First-principles data

Au5Ta (space group C2/m) by r²SCAN → shortest Au nearest-neighbour distance 2.822 Å, distance from gold to the furthest atom in its first coordination sphere 3.184 Å
δ-SnAu, uniaxial [1-100] strain of +3% by r²SCAN (remark: doubtful: the k-mesh, or the interpolation on it, may be too coarse) → shortest Au nearest-neighbour distance 2.786 Å